At the Stillinger-Weber (force field) level, Cd2HgS3 in Cmc21 shows an energy of mixing from CdS and HgS in the P63mc structure of 0.027 meV/atom.